CuCo5 (Cmmm), under biaxial strain of +0.75% in the (100) plane; DFT-LDA; calculated energy gap: 0.00 eV
CoNi2Ga (P4/mmm), -3% biaxial (001) strain at constant perpendicular cell length; GGA-PBEsol; calculated energy gap: 0.00 eV
CoFe (Pmma); r²SCAN (remark: not the ground state); magnetic moment: 2.18 μB per atom [lab value: CoFe (CsCl type (B2), Pm-3m): saturation moment per atom 2.35 μB (atomically ordered)]
Hf2Zr4MnSn2 (Amm2); GGA-PBEsol; density of states N(E) averaged over approximately E_F ± 0.2 eV: 1.009 states/eV per atom; modulus of rigidity (Hill average): 50.50 GPa; isotropic Young's modulus in the Voigt–Reuss–Hill (VRH) scheme: 132.4 GPa; isotropic Poisson ratio (VRH): 0.311; polycrystalline longitudinal sound velocity: 4.497 km s⁻¹; aggregate shear-wave velocity V_S: 2.356 km s⁻¹
Ru3Cu4 (R3m); PET-OMat-S (machine-learned potential) (remark: without LO-TO splitting); highest optical phonon frequency at Γ: 246 cm^-1
AgTlVF6 (F-43m); LDA+U; magnetic moment: 0.11 μB per atom
NaAgCdSeS (P3m1), +1.5% uniaxial strain along [1-100]; GGA-PBEsol; calculated energy gap: 0.00 eV
Al4ZrTi2O12 (R-3), ε_[11-20] = -3%, uniaxial; rigid-ion Morse (force field); strain-induced change in total energy: 8.742 meV/atom; applied uniaxial stress (σ > 0 for tension): -9.551 GPa
Al3B4P5As2 (Imm2); AM05 (remark: doubtful: it includes the strain energy of another functional's geometry); E_f: -0.21 eV/atom
Ti3Pd2PtGe2Si (Amm2), ε_[001] = +1%, uniaxial; GGA-PBEsol; calculated energy gap: 0.00 eV
Mg6Ir2Ag (P-3m1); MACE-MPA-0 (machine-learned potential); lowest Γ-point phonon frequency excluding acoustic modes (imaginary reported as negative): 56.46 cm^-1
InAl2B2Sb4P (Imm2), on the lattice of InAl2B2Sb4As; r²SCAN; m_e*: 0.20 mₑ